| Formula | Space group | Case | Theory | Remark | Result |
|---|---|---|---|---|---|
| gas-phase reaction Zr(NEtMe)(OMe)3 → ZrH(OMe)3 + MeN=CHMe | - | - | CCSD(T)//PBE0-D3(BJ) | not checked against measurements | ΔH(298 K) of reaction 172.1 kJ/mol |
| gaseous AuBr2 | - | name: gold dibromide | binary-encounter-Bethe (BEB) theory on Hartree-Fock orbitals with an ωB97M-V threshold | not checked against measurements; Hartree-Fock's electronic state may differ from DFT's | total electron ionization cross section at 70 eV 12.3 Å²; total electron ionization cross section at 100 eV 11.9 Å²; total electron ionization cross section at 200 eV 9.34 Å²; total electron ionization cross section at 500 eV 5.48 Å²; total electron ionization cross section at 1000 eV 3.32 Å² |
| reaction AlCpCl* → AlCl* + (Cp)* on Al/Sc-terminated Al3Sc(111) | - | - | r2SCAN+rVV10//rev-vdW-DF2 | this method puts whole depositions too far uphill | reaction energy at infinite separation of the adsorbed species -0.68 eV |
| alpha-GaN | - | (Zr_Ga–V_Ga) defect complex, at the global minimum of its migration energy profile | r²SCAN | a rival form or path lies close; not checked against measurements | lowest principal value of the force dipole tensor at defect charge q = -2, Fermi level at the top of the valence band (positive when it dilates the crystal) 1.5 eV; intermediate principal value of the elastic dipole tensor (positive = expansive) for charge state -2, Fermi level at the VBM 12.6 eV; highest elastic dipole principal value for the defect with charge -2, Fermi level at the top of the valence band (expansion positive) 13.9 eV |
| gaseous InHF2 | - | name: difluorohydridoindium | ωB97M-V without VV10//ωB97X-D3(BJ) | - | permanent electric dipole moment 3.55 D |
| 2H-AlN | - | Au_Al defect, most favourable atomic arrangement for each defect charge | HSE06 | it may have changed its form; not checked against measurements | (0/-1) charge transition level above the VBM at -2% biaxial strain in the (001) plane 2.380 eV |
| Ir(CH₃C(O)CHC(CH₂)O) adspecies on (110)-oriented IrAl ending in a mixed Al/Ir layer | - | - | rev-vdW-DF2 | - | sum of net atomic Bader charges over the adsorbate -2.30 e; adsorbate-induced work function change, one adsorbate per 1.02 nm² -0.80 eV; highest harmonic wavenumber of the adsorbate 3053 cm^-1 |
| amorphous Ga2O3 | - | Ga atom (bonded to 4 O; 3.28 Å from the defect) at interstitial H (charge +1; as a hydroxyl; nearest metals Ga at 2.4 Å, Ga at 2.5 Å, Ga at 2.8 Å, Ga at 3.3 Å and Ga at 3.3 Å) | HSE06 on r2SCAN geometries | such values missed their lab check; a learned potential made the glass; includes a lasting rearrangement of the glass; the sign means little, as η is near 1 | ⁷¹Ga quadrupole coupling constant (C_Q) 29.1 MHz |
| gallium zinc oxide (amorphous, 2 Ga per 1 Zn) | - | O atom (bonded to 3 Ga; 2.88 Å from the defect) at an O vacancy holding two H (charge 0; as two H on metals; the missing O was bonded to 3 Ga; nearest metals Ga at 1.9 Å, Ga at 2.0 Å, Ga at 2.4 Å, Ga at 3.3 Å and Ga at 3.4 Å) | LAK on r2SCAN geometries | such values missed their lab check; a learned potential made the glass | ¹⁷O quadrupolar coupling constant C_Q 5.85 MHz |
| Pd5ZnP | P4/mmm | - | RPBE | - | a 3.9571 Å; unit-cell parameter c 6.9321 Å |
| FSG (SiOF) with 7 at.% F (modeled as Si₃₆F₈O₆₈) | - | reaction Si-O + NH3 → Si-NH2 + H-O of one molecule with one Si-O bond, in the reactant complex for cleavage of one typical Si–O bond (length 1.62 Å, Si–O–Si angle 142°, Si center bound to 4 O, departing O to 2 Si) | r2SCAN+rVV10 | the glass is a bond-switching model; other bonds change too | Si(attacked)–O(leaving) distance 1.62 Å; distance between the attacked Si and the N of the molecule 4.04 Å; interatomic distance between the reacting molecule's N and the migrating H 1.02 Å; distance between the leaving-group oxygen and the transferring hydrogen 4.74 Å |
| InAs (F-43m) with Ge replacing 3.12% of the In atoms (5.6×10²⁰ cm⁻³) | - | non-SOC calculation, ordered array of charge-neutral dopants, undoped r2SCAN+rVV10 cell parameters | r²SCAN | not checked against measurements; the sampled k-points may miss some valleys | EF − EC (undoped host with the same number of electrons in jellium) 1.312 eV |